First-principles data

Ag1 Au1 Cl4, ultrathin sheet
functional: HISS
theoretical widest gap near the Fermi level: 3.029 eV
theoretical gap between filled and empty levels: 3.029 eV

trigonal Ga3 Ni1 Sc3 Si2 (#157), $\mathrm{Ga_{Si}}^{×}$ center, 27-atom cell
functional: v2-sregTM
density of states within about 0.4 eV of the Fermi level: 0.422 states/eV per atom